Calculated properties

amorphous HfO2 with 6.7 F per nm², reaction [C4H9S]* + Ru(tmm)(CO)3 → [C4H9S]Ru(tmm)(CO)2* + CO (Ru(tmm)(CO)3 = tricarbonyl(trimethylenemethane)ruthenium) at a full inhibitor layer of butanethiol (bound by BuSH + F* → C4H9S* + HF; 4.2 per nm²), 1.19 nm² cell, gas at 10 Pa by transition-state theory on ωB97M-V//r2SCAN+rVV10 (remark: not checked against measurements; an unconfirmed saddle; one patch of a glass that a learned potential made; the slab has a lower form; with estimated vibrations) → Arrhenius parameter E_a for the rate constant from the adsorbed state at 250 °C 2.11 eV, log10(k/s⁻¹) from the adsorbed state at 250 °C -7.7, base-10 logarithm of the reverse rate coefficient in s⁻¹ at 250 °C 8.2, log10 of the reaction probability at 250 °C -19.0
clean Ru(0001) surface, HfCl4 adsorbed on a full inhibitor layer of CF3C2H4SH (bound by CF3C2H4SH → C3H4SF3* + ½ H2; 5.7 per nm²), 1.57 nm² surface unit cell by r2SCAN+rVV10 (remark: not checked against measurements) → energy of molecular adsorption, with negative values meaning bound -0.34 eV
clean W(110) surface, reaction Mo(NtBu)2(NMe2)2 → Mo(NtBu)(NMe2)2* + NtBu* (Mo(NtBu)2(NMe2)2 = bis(tert-butylimido)bis(dimethylamido)molybdenum) at a full inhibitor layer of butanethiol (bound by BuSH → C4H9S* + ½ H2; 6.1 per nm²), A = 1.48 nm², P = 10 Pa by transition-state theory on r2SCAN+rVV10 (remark: not checked against measurements; a surface atom is drawn up, over an unknown barrier; from a constrained structure, not a true saddle; the top may be a constrained point on the way into the layer; with estimated vibrations) → log10 of the prefactor of the reaction from the adsorbed state in s⁻¹ at 250 °C 9.3, log10(k/s⁻¹) from the adsorbed state at 250 °C -82.8
clean Cu(111) surface, reaction [C6H5N]H* + RuO4 → [C6H5N]ORuO2(OH)* at a full inhibitor layer of aniline (bound by aniline → C6H6N* + ½ H2; 5.4 per nm²), less one molecule per cell,, A = 1.48 nm², P = 10 Pa by transition-state theory on optB88-vdW//r2SCAN+rVV10 (remark: not checked against measurements; the adsorbed precursor is ionized, so this holds only at about one per cell; with estimated vibrations) → log10 of the net rate per site in s⁻¹ at 350 °C, ignoring competing reactions -1.8
bare TiN(100) slab, reaction Mo(cht)(CO)3 → C10H7MoO3* + H* (by C-H scission, on the surface's metal atoms; Mo(cht)(CO)3 = tricarbonyl(cycloheptatriene)molybdenum) at a full inhibitor layer of acetylacetone (enol) (bound by Hacac → C5H7O2* + ½ H2; 3.4 per nm²), less one molecule per cell,, 1.78 nm² surface unit cell by rev-vdW-DF2//r2SCAN+rVV10 (remark: not checked against measurements; a product has no bond to the surface, and might desorb) → reaction energy to the adsorbed products, relative to the separated reactants 0.69 eV
amorphous SiO2 with 4.1 OH per nm², reaction O-H* + Ru(acac)2(CO)2 → O-Ru(acac)(CO)2* + Hacac (Ru(acac)2(CO)2 = bis(acetylacetonato)dicarbonylruthenium) at a full inhibitor layer of bis(dimethylamino)dimethylsilane (bound by SiMe2(NMe2)2 + H* → SiC4H12N* + C2H7N; 2.1 per nm²), 1.45 nm² cell, gas at 10 Pa by transition-state theory on rev-vdW-DF2//r2SCAN+rVV10 (remark: not checked against measurements; from a constrained structure, not a true saddle; one patch of a glass that a learned potential made; the slab has a lower form; the top may be a constrained point on the way into the layer; with estimated vibrations) → Arrhenius parameter E_a for the rate constant from the adsorbed state at 250 °C 2.18 eV, log10(k/s⁻¹) from the adsorbed state at 250 °C -10.3, base-10 logarithm of the reverse rate coefficient in s⁻¹ at 250 °C 6.0, log10 of the reaction probability at 250 °C -22.9